Calculated properties

| crystal | case | method | remark | result |
|---|---|---|---|---|
| a-HfO2 slab with 6.7 surface OH per nm² | reaction O-H* + HfCp(OMe)3 → O-Hf(C5H5)(OMe)2* + MeOH (HfCp(OMe)3 = (cyclopentadienyl)trimethoxohafnium), 1.19 nm² supercell | r²SCAN+rVV10 | one patch of a glass that a learned potential made | Bader net atomic charge of the reacting Hf at the saddle point 2.61 e |
| α-cristobalite SiO2(101) with 4.9 single silanols per nm² | reaction O-Hf(MeCp)2(OMe)* + H2O → O-Hf(MeCp)2(OH)* + MeOH (co-reactant's ligand exchange; following O-H* + Hf(MeCp)2Me(OMe) → O-Hf(MeCp)2(OMe)* + CH4; the grafted Hf is bonded to one O of the surface), 1.63 nm² cell | r²SCAN+rVV10 | - | Bader net atomic charge on the reacting Hf atom, transition state 2.42 e |